Q: What does DFT-PBEsol give for neodymium monotelluride in Fm-3m?
A: The energy to lift an f electron into the empty bands, in the Hubbard-I limit is 5.9 eV.

Task: estimate the DFT-PBEsol result for Tm3As2S3 in I4/mmm.
Answer: energy to lift an f electron into the empty bands, in the Hubbard-I limit 5.9 eV

Q: What does DFT-PBEsol give for TmMg7Pd8Sn8 in F-43m?
A: The energy to lift an f electron into the empty bands, in the Hubbard-I limit is 4.8 eV.